Simulation summary

- CaTi2O4 [#63], double counting: following, bands: pbesol, kelvin: 600: PBEsol+DMFT at 600 K, paramagnetic DMFT band gap in the paramagnetic phase 0.0 eV, mass enhancement m*/m from DFT+DMFT 1.98, Sommerfeld parameter γ per f.u. in dynamical mean-field theory (DMFT) 20.4 mJ/(mol K²), maximum persistent local moment μ_loc (one Cartesian component, paramagnetic DMFT) 0.45 Bohr magnetons, largest DMFT instantaneous on-site magnetic moment (z component) 1.33 Bohr magnetons
- MnB4O7 [Pmn21], double counting: following, bands: pbesol, kelvin: 600: PBEsol+DMFT at 600 K, paramagnetic DMFT band gap in the paramagnetic phase 6.5 eV, maximum persistent local moment μ_loc (one Cartesian component, paramagnetic DMFT) 4.91 Bohr magnetons, largest DMFT instantaneous on-site magnetic moment (z component) 4.91 Bohr magnetons